Task: estimate the DFT (r2SCAN) result for As on Zn's site in zinc-blende ZnS [F-43m].
Answer: unpaired electrons (charge +3) 0.0, unpaired electrons (charge +2) 1, unpaired electrons (charge +1) 0.0, unpaired electrons (charge 0) 1, unpaired electrons (charge -1) 0.0 and local moment on the As atom (charge +2, in its PAW sphere) 0.10 μB